{"compound": "β-N₄Si₃", "system": "Nb_Si center, energetically preferred configuration in each charge state", "method": "HSE06", "remark": "the supercell may bias an open shell's anisotropy; not checked against measurements", "slope of defect formation energy vs. (001) biaxial tensile strain, charge state -1, Fermi level at VBM [meV/%]": -232, "rate of change of the formation energy with uniaxial-stress tensile strain along [100], q = -1, Fermi energy at the valence band edge, lowest value over orientations [meV/%]": -163, "strain coefficient of the formation energy (tension positive) for uniaxial loading along [100] with free lateral relaxation, most positive over orientations, charge -1, Fermi level at EV [meV/%]": -15}
{"compound": "dehydrated amorphous SiO₂ with 1.4 free OH groups per nm² and strained, exposed Si atoms", "system": "reaction O-H* + HfCl4 → O-HfCl3* + HCl at a full inhibitor layer of butanethiol (bound by BuSH → C4H9S* + H*; 0.7 per nm²), surface cell area 1.45 nm², p = 10 Pa", "method": "transition-state theory on rev-vdW-DF2//r2SCAN+rVV10", "remark": "not checked against measurements; one patch of a glass that a learned potential made; the slab has a lower form; with estimated vibrations", "Arrhenius activation energy for reaction from the adsorbed state (250 °C) [eV]": 0.64, "lg(k/s⁻¹) for the reaction starting from the adsorbed state, 250 °C": 7.0, "log10 of the back-reaction rate constant in s⁻¹ at 250 °C": 12.1, "log10 of the fraction of impinging molecules that react at 250 °C": -3.0}
{"compound": "clean GaAs(110)", "system": "periodic surface cell, 1.35 nm² in area", "method": "HSE06//r2SCAN+rVV10", "valence band maximum of the slab's upper half relative to vacuum [eV]": -5.33, "lowest unoccupied state in the upper half of the slab, referenced to the vacuum level [eV]": -3.91}
{"compound": "loss of one H atom from adsorbed CHC to the surface, forming C2* and H*, on Si-terminated NiSi₂(111)", "method": "harmonic transition-state theory on rev-vdW-DF2", "remark": "this method missed its lab check on barriers", "log10(kf/s⁻¹) at 200 °C": 0.7, "log10(kf/s⁻¹) at 300 °C": 2.9, "log10(kf/s⁻¹) at 400 °C": 4.4, "log10 of the reverse rate constant in s⁻¹ at 300 °C, per site at unit coverages": 6.4}
{"compound": "inward nitrogen diffusion at IrSi(011) (Si-terminated)", "system": "axes b < a < c, 1.3 N atoms/nm², from its most stable site up to 2.15 Å deep to that 2.15 to 4.3 Å deep", "method": "RPBE + harmonic transition-state theory on rescaled rev-vdW-DF2 geometries and vibrations", "remark": "not checked against measurements; a whole plane shifted sideways, so it may depend on the slab's size", "common logarithm of the first-order rate constant (s⁻¹) at 200 °C": 2.1, "common logarithm of the first-order rate constant (s⁻¹) at 300 °C": 4.1, "common logarithm of the first-order rate constant (s⁻¹) at 400 °C": 5.4}
{"compound": "non-crystalline In–Ga–Zn oxide with [In]:[Ga]:[Zn] = 2:1:1", "system": "Ga atom (bonded to 4 O; 3.01 Å from the defect) at an O vacancy holding two H (charge +2; as one H on metal and a hydroxyl; the missing O was bonded to 1 In, 1 Ga and 2 Zn; nearest metals In at 1.8 Å, Zn at 2.0 Å, Zn at 2.2 Å, Ga at 2.4 Å and Zn at 3.6 Å)", "method": "HSE06 on r2SCAN geometries", "remark": "such values missed their lab check; a learned potential made the glass; the sign means little, as η is near 1", "⁷¹Ga quadrupole coupling constant (C_Q) [MHz]": -9.3}
{"compound": "2H-MoS₂", "system": "Er_Mo center", "method": "DD-RSH-CAM", "remark": "a charge may not be stable; this method missed its lab check", "minimum stable charge state [e]": -3}
{"compound": "(0001)-oriented wurtzite Al₀.₆₇Sc₀.₃₃N between short-circuited titanium-terminated TiN(111) electrodes", "system": "idealized single-domain stack with sharp interfaces, film of 6 cation planes with minority cations ordered in zigzag chains, its in-plane lattice imposed on TiN (NaCl prototype)", "method": "TASK on r2SCAN+rVV10 geometries", "remark": "not checked against measurements; the electrode is strained by up to 5.6%; the film is so thin that its interfaces distort its middle", "internal electric field along the film normal (positive along the polarization) [MV/cm]": 11.9}
{"compound": "SiMe2(NMe2)2 adsorbed on bare α-MoO3(010)", "system": "molecular adsorbate, areal density 0.77 nm⁻²", "method": "r2SCAN+rVV10", "remark": "the gap nearly closes, so it's sensitive to the cell and method; at best metastable, as a reacted form is lower in r2SCAN+rVV10", "net atoms-in-molecules (Bader) charge on the adsorbate [e]": 0.67, "adsorbate-induced shift of the vacuum level [eV]": -1.92, "absolute value of the Hirshfeld magnetic moment on the adsorbate [Bohr magnetons]": 0.64}
{"compound": "cubic BN", "system": "Cᵢ center, in the most stable geometry along its diffusion pathway", "method": "HSE06", "remark": "a rival form or path lies close; not checked against measurements", "lowest eigenvalue of the elastic dipole tensor in charge state 0 (positive for lattice expansion) [eV]": 12.4, "second-largest principal component of the elastic dipole tensor for charge state 0 (positive if the defect expands the lattice) [eV]": 28.4, "largest principal value of the elastic dipole tensor in charge state 0 (positive for lattice expansion) [eV]": 44.9}
{"compound": "polar orthorhombic (space group No. 29) HfO₂ co-substituted with La (3.12% of cation sites) and Gd (3.12% of cation sites) plus compensating O-site vacancies (1.56% of O sites)", "system": "zero stress, one Hf₃₀LaGdO₆₃ special quasirandom structure (SQS)", "method": "r2SCAN+rVV10", "remark": "not checked against measurements", "Hill-averaged bulk modulus [GPa]": 212, "Hill average of the shear modulus, μH [GPa]": 111}
{"compound": "non-crystalline In–Ga–Zn oxide with [In]:[Ga]:[Zn] = 4:1:1", "system": "O atom (bonded to 3 In; 2.58 Å from the defect) at interstitial H (charge +1; as a hydroxyl; nearest metals In at 2.6 Å, In at 2.6 Å, In at 2.7 Å, In at 3.2 Å and In at 3.5 Å)", "method": "HSE06 on r2SCAN geometries", "remark": "such values missed their lab check; a learned potential made the glass; the structure isn't a minimum in HSE06", "electric quadrupole coupling constant C_Q of the O-17 nucleus [MHz]": 4.59}
{"compound": "MoO₂(C₂H₅)F···Al(C₂H₅)₂F product complex formed by gas-phase ligand exchange between MoO₂F₂ and Al(C₂H₅)₃", "system": "in the singlet electronic state", "method": "ωB97X-D3(BJ)", "separation of the aluminum and fluorine atoms between which the reaction forms a bond [angstrom]": 1.79, "MBO(Al–F) for the bond formed during the reaction": 0.63}
{"compound": "the reaction SiCl2CH3* → SiClCH3* + Cl* on Si-terminated Mo3Si(110)", "method": "r2SCAN+rVV10//rev-vdW-DF2", "remark": "not checked against measurements", "reaction energy with each species adsorbed separately [eV]": 0.00}
{"compound": "OH adlayer/MoSi₂(101̄1) (hexagonal phase, Si-terminated)", "system": "slab area 1.07 × 10⁻¹⁴ cm² per cell", "method": "optB88-vdW//rev-vdW-DF2", "remark": "not checked against measurements; the surface itself rearranges; a forced packing, past saturation", "adsorbate formation energy averaged over the layer, 17.8 nm⁻², with chemical potentials set by H₂O(g) and H₂(g) [eV]": -0.80}
{"compound": "the 180° domain wall on (11-20) in wurtzite Al0.583In0.417N", "system": "the armchair inversion boundary, one random arrangement of 240 sites", "method": "r2SCAN+rVV10", "avg. Al bond length, mid-domain [angstrom]": 1.916, "avg. In bond length, mid-domain [angstrom]": 2.133, "d_mean(Al) at the domain wall [angstrom]": 1.905, "d_mean(In) at the domain wall [angstrom]": 2.130}
{"compound": "baddeleyite-type HfO₂", "system": "Fᵢ center, total spin moment of 2 μB in the +1 charge state and 1 μB in the 0 charge state, with a metastable structure in the 0 charge state", "method": "r2SCAN", "remark": "the same atoms are lower as another defect; one charge would lose its carrier to a band; such values missed their lab check", "energy of the effective phonon mode at charge +1, 1D configuration coordinate for the +1/0 transition [meV]": 23, "E(q = 0, Req of q = +1) − E(q = 0, Req of q = 0) [eV]": 1.16, "Huang–Rhys factor for lattice relaxation after the charge-state change +1 → 0, evaluated in charge state 0": 33, "energy of the effective phonon mode at charge 0, 1D configuration coordinate for the +1/0 transition [meV]": 29, "full width at half maximum of the emission band at 0 K for electron capture at charge +1 [eV]": 0.47}
{"compound": "single Ti adatom on freestanding graphene with a four-atom hole (one C and its three neighbours) passivated by one H per rim atom (6 rim atoms)", "method": "RPBE on r2SCAN+rVV10 geometries", "remark": "not checked against measurements; leaving the opening costs more", "cross-layer diffusion barrier starting at the landing site [eV]": 0.38, "activation energy for penetration of the sheet from its lowest-energy site [eV]": 0.30}
{"compound": "gas-phase ion-pair formation e⁻ + IrMe(CO)4 → Ir(CO)4⁺ + CH3⁻ + e⁻", "method": "PBE0-D3(BJ)//ωB97X-D3(BJ)", "remark": "not checked against measurements", "thermodynamic threshold (T = 0 K) [eV]": 9.27}
{"compound": "decomposition of surface-bound H₂ to 2 surface-bound hydrogen atoms on the Pt(111) facet", "method": "rev-vdW-DF2", "remark": "this method missed its lab check; the path may rise further; probably too high; it probably has a faster way to split; only an estimate, as no saddle converged", "Ea from the adsorbed reactant [eV]": 0.04, "ETS relative to the gas-phase reactant [eV]": -0.02}
{"compound": "gas-phase reaction Ba(NEtMe)2 → BaH(NEtMe) + MeN=CHMe", "method": "ωB97M(2)//PBE0-D3(BJ)", "remark": "not checked against measurements", "reaction enthalpy ΔHr at T = 298 K [kJ mol⁻¹]": 155.7}
{"compound": "atomic hydrogen occupying a subsurface interstice of nickel/silicon-terminated NiSi(010)", "system": "axes b < a < c, 1.7 H atoms/nm², most stable site 2.15 to 4.3 Å deep", "method": "rev-vdW-DF2", "maximum displacement of the host atoms [angstrom]": 0.13, "host strain energy E_strain [eV]": 0.17}
{"compound": "SiH₂Cl₂ on Si-terminated HfSi(210) (b < c < a setting)", "method": "detailed balance with unit sticking on rev-vdW-DF2", "remark": "this method missed its lab check on binding energies", "log10 of the rate constant for desorption in s⁻¹ at 200 °C": -1.2, "log10 of the rate constant for desorption in s⁻¹ at 300 °C": 1.9, "log10 of the rate constant for desorption in s⁻¹ at 400 °C": 4.0}
{"compound": "GaInO₄Zn", "space_group": "No. 10", "system": "Vac_O–Vac_O, ordered-cation model, O site with local environment Ga×1, In×3, mean 2.15 Å, and O site with local environment Ga×1, In×3, mean 2.15 Å, N↑ − N↓ equivalent to 1 μB at q = +3 and 0 μB at q = +2", "method": "HISS", "remark": "one charge is never the lowest (negative U); an unsure charge correction; such values missed their lab check", "full width at half maximum of the emission band at 0 K for electron capture at charge +3 [eV]": 0.39, "emission linewidth at 0 K for hole capture by the +2 charge state [eV]": 0.43}